r2SCAN run on Ni-In-Bi compound Ni3In2Bi2 [C2/m], (100) in-plane biaxial strain of +4.5%, no out-of-plane cell relaxation finished: mean distance to the nearest neighbour = 2.676 Å, shortest distance from Bi to its first shell of neighbours = 2.665 Å, longest distance from Bi to its first shell of neighbours = 3.118 Å
PBEsol run on VMoO5 (vanadyl molybdate) [Amm2], with the lattice vectors of NbMoO5 finished: mean distance to the nearest neighbour = 1.904 Å, mean distance from the V site to its 5 nearest neighbours = 1.942 Å
PBEsol run on Ru3CoAl6 [P3m1], +1% uniaxial strain along [1-100], other dimensions held finished: mean distance to the nearest neighbour = 2.475 Å, shortest distance from Ru to its first shell of neighbours = 2.464 Å, longest distance from Ru to its first shell of neighbours = 2.859 Å
PBEsol run on Ti-Ni compound TiNi3 [Pm-3m], with the lattice vectors of FeNi3 finished: mean distance to the nearest neighbour = 2.466 Å, mean distance from the Ti site to its 12 nearest neighbours = 2.466 Å
PBE run on SiC (silicon carbide) [P3m1], (0001) in-plane biaxial strain of +1.5%, no out-of-plane cell relaxation finished: mean distance to the nearest neighbour = 1.907 Å, shortest distance from Si to its first shell of neighbours = 1.905 Å, longest distance from Si to its first shell of neighbours = 1.919 Å
PBEsol run on CrGeTe3 (chromium germanium telluride), freestanding sheet, -1.2% in-plane biaxial strain finished: mean distance to the nearest neighbour = 2.574 Å, height between the outermost atoms = 3.448 Å, shortest distance from Te to its first shell of neighbours = 2.588 Å, longest distance from Te to its first shell of neighbours = 2.719 Å
PBE run on In3NSb2 [Immm], on the lattice of In3NAs2 finished: mean distance to the nearest neighbour = 2.564 Å, mean distance from the Sb site to its 6 nearest neighbours = 2.936 Å
rev-vdW-DF2 run on MnNiP2S6 [C2], (001) in-plane biaxial strain of -3.6%, no out-of-plane cell relaxation finished: mean distance to the nearest neighbour = 2.109 Å, shortest distance from S to its first shell of neighbours = 2.024 Å, longest distance from S to its first shell of neighbours = 2.027 Å
PBE+D3(BJ) run on F2Na4Se2Sr [P4/mmm], with the lattice vectors of Na4SrTe2F2 finished: mean distance to the nearest neighbour = 2.600 Å, mean distance from the Se site to its first shell of neighbours = 2.966 Å
PBEsol run on FeNiB2 [Pmc21], +2.25% biaxial strain in the (001) plane, other dimensions held finished: mean distance to the nearest neighbour = 1.984 Å, shortest distance from Ni to its first shell of neighbours = 2.115 Å, longest distance from Ni to its first shell of neighbours = 2.177 Å
PBE run on hafnium platinum silicide (Hf4PtSi3) [Pm], with the lattice vectors of Ti4PtSi3 finished: mean distance to the nearest neighbour = 2.502 Å, mean distance from the Hf site to its 7 nearest neighbours = 2.680 Å
PBEsol run on CGe2PbSi2 [P3m1], with the lattice vectors of SnSi2CGe2 finished: mean distance to the nearest neighbour = 2.204 Å, mean distance from the Pb site to its 4 nearest neighbours = 2.618 Å
PBEsol run on D03 triiron silicide, with the lattice vectors of Fe3Ga finished: mean distance to the nearest neighbour = 2.467 Å, mean distance from the Si site to its 8 nearest neighbours = 2.467 Å
PBE run on cadmium zinc oxide (CdZnO2) [P3m1], (0001) in-plane biaxial strain of -2.25%, no out-of-plane cell relaxation finished: mean distance to the nearest neighbour = 2.031 Å, shortest distance from O to its first shell of neighbours = 1.940 Å, longest distance from O to its first shell of neighbours = 2.185 Å
PBE+D3(BJ) run on S2Se2SnTi [P2/m], with the lattice vectors of TiPtS2Se2 finished: mean distance to the nearest neighbour = 2.483 Å, mean distance from the Sn site to its 6 nearest neighbours = 2.608 Å
r2SCAN run on MoSe2 (molybdenum diselenide), freestanding sheet, -1% in-plane biaxial strain finished: mean distance to the nearest neighbour = 2.525 Å, height between the outermost atoms = 3.333 Å, shortest distance from Se to its first shell of neighbours = 2.525 Å, longest distance from Se to its first shell of neighbours = 2.525 Å
PBEsol run on CHf4N [I-4m2], (001) in-plane biaxial strain of -2.25%, no out-of-plane cell relaxation finished: mean distance to the nearest neighbour = 2.190 Å, shortest distance from C to its first shell of neighbours = 2.191 Å, longest distance from C to its first shell of neighbours = 2.225 Å
PBE run on scandium gallium nitride (Sc4GaN5) [R-3m], with the lattice vectors of Sc4InN5 finished: mean distance to the nearest neighbour = 2.273 Å, mean distance from the Ga site to its 6 nearest neighbours = 2.235 Å
PBE+D3(BJ) run on titanium tin selenide (TiSnSe4) [P3m1], with the lattice vectors of TiSnS4 finished: mean distance to the nearest neighbour = 2.588 Å, mean distance from the Se site to its 3 nearest neighbours = 2.589 Å
PBE run on Co-Pd compound Co3Pd [C2/m], with the lattice vectors of Co3Cu finished: mean distance to the nearest neighbour = 2.443 Å, mean distance from the Pd site to its 12 nearest neighbours = 2.531 Å
PBEsol run on SrTiO3 (STO) [P4/mbm], with the lattice vectors of SrHfO3 finished: mean distance to the nearest neighbour = 2.197 Å, mean distance from the Ti site to its 6 nearest neighbours = 2.036 Å
PBEsol run on Ti-Ir-Ag compound Ti4IrAg3 [P4/mmm], with the lattice vectors of Ti4IrCu3 finished: mean distance to the nearest neighbour = 2.608 Å, mean distance from the Ag site to its 14 nearest neighbours = 2.826 Å
PBE run on CuILi2S3Te [Cm], (010) in-plane biaxial strain of +2%, no out-of-plane cell relaxation finished: mean distance to the nearest neighbour = 2.435 Å, shortest distance from Li to its first shell of neighbours = 2.544 Å
r2SCAN run on zirconium niobium nitride (ZrNb2N3) [P-3m1], with the lattice vectors of TaNb2N3 finished: mean distance to the nearest neighbour = 2.198 Å, mean distance from the Zr site to its 6 nearest neighbours = 2.236 Å